First-principles data

| Crystal | Space group | Case | Theory | Remark | Result | expt. |
|---|---|---|---|---|---|---|
| Mg2HfO4 | C2/m | - | MS-B86bl | - | atomic volume 13.0 Å³/atom | - |
| SnBiSbTe4 | - | 2D form | PBEsol | - | ionisation energy 4.96 eV | - |
| La2Pd4AgSi3 | P-4m2 | Li substituting for Pd (site 2 of 3), 1 in 16 | MS0 | doubtful: it includes the strain energy of another functional's geometry | ΔE_sub 1.18 eV | - |
| Sr2CuO2ClBr | I4mm | potassium-on-strontium substitution (site 1 of 2), 1 out of 10 | SCAN+rVV10 | - | electronic DOS in a window of about ±0.4 eV centered on the Fermi energy 0.153 states/eV per atom | - |
| Sc4AuGa3 | P4/mmm | (110) face, 7.1 Å thick layer | r2SCAN | - | vacuum work function 3.99 eV | - |
| MgAl2O4 | Cmcm | Sb substituting for Al, 1 in 12 | PBEsol | - | ΔE_sub 7.53 eV | - |
| Mg2Au3Cu | Cmmm | (010) face, 13.4 Å thick layer | r2SCAN | - | average nearest-neighbour interatomic distance 2.714 Å; slab thickness d between the centres of the outermost atoms 11.49 Å; shortest interatomic distance 2.658 Å | - |
| TaVSi | P-62m | - | WC | - | electronic DOS in a window of about ±0.4 eV centered on the Fermi energy 0.739 states/eV per atom; spin polarisation in the vicinity of the Fermi level -18.23 %; maximum atom-resolved spin moment 0.944 Bohr magnetons | - |
| Sr3SiO5 | P4/ncc | Ag substituting for Sr (6-fold site), 1 in 12 | HSE06 | doubtful: it includes the strain energy of another functional's geometry | ΔE_sub 6.53 eV | - |
| Sn2Ge3S2Se3 | Cm | neutral missing sulfur atom (5-fold site), 50-atom supercell, referenced to the pure elements | PBEsol | doubtful | formation enthalpy 1.91 eV | - |
| HfTiZn2 | Fm-3m | - | HSE06 | - | electronic DOS in a window of about ±0.4 eV centered on the Fermi energy 0.353 states/eV per atom | - |
| Pd5Ag | P4/mmm | (110) face, 11.7 Å thick layer | LDA | doubtful | electronic DOS in a window of about ±0.2 eV centered on the Fermi energy 1.747 states/eV per atom | - |
| AsS | C2/m | neutral sulfur-on-arsenic antisite, simulation box of 36 atoms | HSE06+D3(BJ) | - | electronic DOS in a window of about ±0.4 eV centered on the Fermi energy 0.088 states/eV per atom | - |
| Ir4Rh5 | I4/mmm | (100) surface, 8.1 Å film | r2SCAN | - | computed VBM–CBM gap 0.00 eV | - |
| Ta4Nb4Pb | Imm2 | - | AM05 | doubtful: it includes the strain energy of another functional's geometry | alloy formation enthalpy from the I4/mmm parent compounds Nb8Pb and Ta8Pb -3.553 meV/atom | - |
| NaLiZnSe2 | C2/m | (110) face, 15.2 Å thick layer | optB88-vdW | - | computed direct band gap 1.724 eV | - |
| ReOF2 | - | sheet | HSE06 | - | computed E_gap (HOMO-LUMO) 0.159 eV; computed maximum gap around the Fermi energy 0.209 eV | - |
| NbRh | Pmma | - | HISS | - | computed VBM–CBM gap 0.00 eV | NbRh (phase not stated): band gap = 0 eV (a metal, no gap) |
| Sn6S2SeTe3 | C2/m | - | BEEF-vdW | doubtful: it includes the strain energy of another functional's geometry | E_f -0.35 eV per atom | - |
| Mo3Co3Al2 | R32 | (10-10) face, 10.0 Å thick layer | EAM (force field) | - | surface energy σ 1.65 J/m² | - |
| Ga3B3NAs5 | P2 | - | PBEsol+D3(BJ) | - | computed E_gap (HOMO-LUMO) 0.000 eV | - |
| Sn2PtS2Se4 | Cm | - | r²SCAN+D3(BJ) | - | electron effective mass 0.38 m_0 | - |
| SrRuO3 | C2221 | neutral Sr vacancy (10-fold site), 40-atom cell, from the pure elements | SevenNet-l3i5 (machine-learned potential) | - | formation enthalpy 5.29 eV | - |
| VRh3 | Pm-3m | sodium-on-vanadium substitution, 1 out of 8 | PBEsol | - | ΔE_sub 2.89 eV | - |
| BiSb3Te6 | Imm2 | - | r2SCAN | - | E_f 0.02 eV per atom | - |
| Pt3NiCu4 | Amm2 | neutral missing platinum atom (next to 5 Cu, 1 Ni and 6 Pt), 32-atom supercell, referenced to the pure elements | PBEsol | - | formation enthalpy 1.45 eV | - |
| ZrPt2Si2 | P4/nmm | neutral zirconium interstitial, simulation box of 40 atoms | PBEsol | - | electronic DOS in a window of about ±0.4 eV centered on the Fermi energy 0.447 states/eV per atom | - |
| CaScHf2N4 | Imma | (110) face, 6.9 Å thick layer | r2SCAN | - | electronic DOS in a window of about ±0.2 eV centered on the Fermi energy 0.220 states/eV per atom | - |
| MgSc3Ir2 | - | (110) slab, with a thickness of about 9 Å, orientation given in the ordered crystal's own axes | HSE06 | doubtful: this k-mesh is coarse for a metal | vacuum work function 3.83 eV | - |
| Ba3SiO5 | I4/mcm | magnesium-on-silicon substitution, 1 out of 4 | HSE06 | doubtful: the k-mesh, or the interpolation on it, may be too coarse | computed maximum gap around the Fermi energy 4.586 eV; computed E_gap (HOMO-LUMO) 0.000 eV | - |
| Ce2O2S | P-3m1 | (11-20) face, 5.9 Å thick layer | PBEsol | - | average nearest-neighbour interatomic distance 2.358 Å; slab thickness d between the centres of the outermost atoms 3.911 Å; shortest interatomic distance 2.203 Å | - |
| K2NiF4-type Ca2SiO4 | I4/mmm | hydrogen-on-oxygen substitution (next to 2 Si), 1 out of 20 | r²SCAN+rVV10 | - | ΔE_sub 7.11 eV | - |